Computed values

Experiment gives WSe2 (2H, P63/mmc) at ambient pressure a band gap of 1.2 eV (bulk, indirect).
Task: estimate the DFT-LDA result for 2H-tungsten(IV) selenide (P63/mmc, No. 194) (at 4 GPa).
Answer: computed electronic band gap 0.65 eV

Q: What does HSE06 hybrid DFT give for ordered Mg0.5Hg0.5Se0.5Te0.5 (R3m, No. 160)?
A: The computed electronic band gap is 1.03 eV.

Task: estimate the LAK result for Nb3Mo3C4 (P4mm, No. 99) (at 7.5 GPa).
Answer: computed electronic band gap 0.00 eV

Task: estimate the DFT (PBEsol) result for ordered Ca0.5Sr0.5HfO3 (P4/mmm, No. 123) (at 2.5 GPa).
Answer: volume change -1.381 %

Task: estimate the PET-OMat-S (machine-learned potential) result for Mn2HgSn (Pmmm, No. 47) (remark: not the ground state).
Answer: bulk modulus K 52 GPa

Q: What does DFT (PBE) give for ordered Ga0.75Al0.25P0.25Sb0.75 (Cm, No. 8)?
A: The atomic volume is 27.5 Å³/atom.

Q: What does DFT (PBEsol) give for ordered Ge0.4Si0.6 (Cm, No. 8) (-3% biaxial strain in the (010) plane, other dimensions held)?
A: The mean nearest-neighbour (NN) spacing is 2.322 Å, the minimum first-shell coordination distance d_min of Si is 2.295 Å and the distance from Si to its farthest first-shell neighbor is 2.365 Å.

Q: What does DFT (PBEsol) give for AgNa2N (P4/mmm, No. 123)?
A: The Debye temperature ΘD from the average sound velocity is 279.6 K.